Simulation summary

BiYO2S (space group P3m1) by DFT-PBEsol -> V/N 17 Å^3/atom
ordered ZnS0.6Se0.2Te0.2 (space group R3m), +1.5% isotropic strain within the (10-10) plane by PET-OMat-S (machine-learned potential) -> V/N 23 Å^3/atom